Computed values

compound & space group & functional & remark & result \\
\hline
Ag2MnGe2O6 & Fdd2, #43 & r2SCAN meta-GGA & - & total magnetic moment per atom 0.45 μB/atom \\
Ga3AlO6 & R3, #146 & r2SCAN meta-GGA & doubtful: it includes the strain energy of another functional's geometry & ΔHf -2.36 eV/atom \\